* methylated amorphous SiO₂ with 2.8 × 10¹⁴ Si-CH₃/cm² and 1.4 × 10¹⁴ OH/cm² (SiOCH model), reaction [C4H10O3P]* + Ru(chd)(CO)3 → [C4H10O3P]Ru(chd)(CO)2* + CO (Ru(chd)(CO)3 = tricarbonyl(1,3-cyclohexadiene)ruthenium) at a full inhibitor layer of butylphosphonic acid (bound by BuPO3H2 + OH* → PC4H10O3* + H2O; 0.7 per nm²), 1.45 nm² supercell: rev-vdW-DF2//r2SCAN+rVV10 (remark: not checked against measurements; an unconfirmed saddle; one patch of a glass that a learned potential made; the slab may have a lower form) transition-state energy relative to the separated reactants 1.89 eV, ΔE‡ (from the adsorbed state) 2.49 eV
* bare TiN(100), reaction ZnEt2 → C4H9Zn* + H* (by C-H scission, on the surface's metal atoms; ZnEt2 = diethylzinc), 1.16 nm² cell: rev-vdW-DF2//r2SCAN+rVV10 (remark: not checked against measurements) energy change of reaction from isolated reactants to adsorbed products 0.19 eV
* amorphous In-Ga-Zn-O (In:Ga:Zn = 2:2:1), O atom (bonded to 1 In, 1 Ga and 2 Zn at 1.87 to 2.21 Å), melt-quench model no. 1, without defects: LAK on r2SCAN geometries (remark: such values missed their lab check; a learned potential made the glass) electric quadrupole coupling constant C_Q of the O-17 nucleus 3.22 MHz
* clean Au(111), ordered monolayer of the thiol C11H24S (R-SH → RS* + ½ H2, R = undecyl), packing density 3.92 molecules/nm², 2 per supercell: r2SCAN+rVV10 on rev-vdW-DF2 geometries (remark: not checked against measurements; without the herringbone reconstruction) bare-surface work function Φ0 5.30 eV
* wurtzite gallium mononitride, Fᵢ center, charge 0, spin 1/2, about Cs symmetry, nucleus: F with 1 Ga at 1.87 Å and 1 N at 2.14 Å, part of the defect, 2.14 Å from the atom with the most spin: DD-PBE0 on HSE06 geometries (remark: this charge is never the stable one) isotropic ¹⁹F hyperfine coupling constant 314 MHz, anisotropic hf coupling A_aniso of ¹⁹F (A∥ = A_iso + 2A_aniso) 152 MHz, spin density integrated over the atom's Voronoi cell 0.077 electrons
* acid hydrolysis of the Si–N bond in the silicon nitride cluster model Si(NH₂)₂F-NH₂ by H₃O⁺ in aqueous solution, associative pathway, 3 additional explicit waters, etchant concentration 1 mol/L: B3LYP-D4/C-PCM (remark: this method missed its lab check; ωB97M-V's Si-N barriers are far below those from measured etch rates) Gibbs free energy increase at 25 °C between the two points that define the ωB97M-V barrier 45.7 kJ/mol
* anatase (titanium(IV) oxide), Vac_O-Vac_Ti, charge -1, spin 1/2, about Cs symmetry, nucleus: O with 3 Ti at 1.93 to 2.00 Å, 2.66 Å from the atom with the most spin, mean of 2 alike: r2SCAN on HSE06 geometries (remark: this charge is never the stable one) oxygen-17 quadrupole coupling constant (QCC) -1.06 MHz, spin density integrated over the atom's Voronoi cell 0.052 electrons
* amorphous HfO2 with 6.7 OH per nm², reaction [C6H6N]* + MoCl5 → Cl* + [C6H6N]MoCl4 at a full inhibitor layer of aniline (bound by aniline + OH* → C6H6N* + H2O; 4.2 per nm²), less one molecule per cell,, 1.19 nm² cell: rev-vdW-DF2//r2SCAN+rVV10 (remark: not checked against measurements; one patch of a glass that a learned potential made) transition-state energy relative to the separated reactants -0.42 eV, ΔE‡ (from the adsorbed state) 0.74 eV, reaction energy from the separated reactants to the separated products -0.79 eV
* amorphous In-Ga-Zn-O (In:Ga:Zn = 1:1:2), In atom (bonded to 6 O; 3.24 Å from the defect) at an O vacancy holding one H (charge -1; as H on metal; the missing O was bonded to 1 Ga and 2 Zn; nearest metals Zn at 1.6 Å, Zn at 1.9 Å, Ga at 2.0 Å, Zn at 2.9 Å and Ga at 3.3 Å): r²SCAN (remark: not checked against measurements; a learned potential made the glass; it may ionize in a larger cell; metals trap two of the electrons, and in HSE06 such forms are almost never as stable as charge +1; without the cell's charged background, about 0.2 eV higher per unit of positive charge; with the core hole its sign may differ) initial-state ΔBE(In 1s) vs. the In mean in the defect-free film -0.04 eV, initial-state In 1s core-level binding energy shift relative to the same atom in the defect-free structure 0.02 eV
* elementary step CH₂CO* + O* → CHCO* + OH* on Ru(101̄1): RPBE//rev-vdW-DF2 energy barrier measured from the isolated adsorbed reactants 1.42 eV
* CH₃N* → CH₃* + N* step on the Si-terminated PtSi(011) slab (axes b < a < c): optB88-vdW//rev-vdW-DF2 (remark: not checked against measurements; the surface itself rearranges) reaction energy with each species adsorbed separately -0.07 eV
* amorphous In-Ga-Zn-O (In:Ga:Zn = 1:2:1), O atom (bonded to 1 In and 2 Ga at 1.84 to 2.08 Å), melt-quench model no. 3, without defects: LAK on r2SCAN geometries (remark: such values missed their lab check; a learned potential made the glass) electric quadrupole coupling constant C_Q of the O-17 nucleus 6.27 MHz
* alpha-Al2O3 (space group R-3c), Ge on Al's site next to interstitial H, charge +1, spin 1/2, about C1 symmetry, nucleus: O with 3 Al at 1.87 to 1.94 Å and 1 Ge at 2.14 Å, 2.14 Å from the atom with the most spin: r2SCAN on HSE06 geometries (remark: this charge is never the stable one) oxygen-17 quadrupole coupling constant (QCC) 2.22 MHz, spin density integrated over the atom's Voronoi cell 0.085 electrons
* gaseous CoOF, name: fluorooxocobalt: ωB97X-D3(BJ) internuclear separation R(Co–O) 1.615 Å, internuclear separation R(Co–F) 1.765 Å, F-Co-O bond angle 180 °
* aqueous-phase reaction of H₃PO₄ with GeH(GeH₃)₂–OH (germanium cluster model) that breaks the Ge–O bond, associative pathway, 3 additional explicit waters, etchant concentration 1 mol/L: ωB97M-V/C-PCM//B3LYP-D4 (remark: this method missed its lab check; no saddle was found, so a constrained structure stands in for it) ΔG of TS1 for Ge-O bond formation at 25 °C with respect to the separate reactants 65.4 kJ/mol, Gibbs energy at 25 °C of the second transition state, where the germanium–oxygen bond breaks, referenced to infinitely separated reactants 21.6 kJ/mol
* Al-terminated Al₃Ta(110) with an adlayer of CH₃C, surface cell area 1.4 nm²: rev-vdW-DF2 (remark: not checked against measurements; the surface itself rearranges; lies above a mixture of thinner and denser layers in rev-vdW-DF2) mean formation energy per adsorbate at 8.6 per nm², against CH₄(g) and H₂(g) 2.56 eV